La3Pt2In3 in P-62m, (10-10) surface, 13.5 Å film by HSE06 -> DOS within ~0.2 eV of EF 0.544 states/eV per atom
CaPt2GaSi in P4/nmm by PBEsol -> DOS within ~0.2 eV of EF 0.555 states/eV per atom, stiffness matrix element C11 150.2 GPa, stiffness matrix element C12 91.00 GPa, stiffness matrix element C13 124.6 GPa, stiffness matrix element C33 191.4 GPa, stiffness matrix element C44 49.57 GPa
CoAl5 in P-3m1, (10-10) surface, 4.9 Å film by LDA+SOC -> DOS within ~0.2 eV of EF 0.629 states/eV per atom, largest on-site spin moment 0.438 μB, maximum absolute local orbital moment 0.029 μB
TiNi8 in I4/mmm, (100) surface, 14.9 Å film by r2SCAN -> DOS within ~0.2 eV of EF 0.896 states/eV per atom, spin polarization P close to the Fermi level -64.85 %, largest on-site spin moment 0.960 μB